With PBEsol, we obtain for CaZn2Ge2 (I4/mmm) a magnetization M of 0.00 μB per atom.

Calculations on HfNbHS4 (P63/mmc) with r²SCAN+D4 yield a magnetization M of 0.00 μB per atom.

With r²SCAN, we obtain for BiTaOF6 (Cmme) a magnetization M of 0.00 μB per atom.

Calculations on monoclinic Cu2SiS3 (Cc) with r²SCAN+rVV10 yield a magnetization M of 0.00 μB per atom.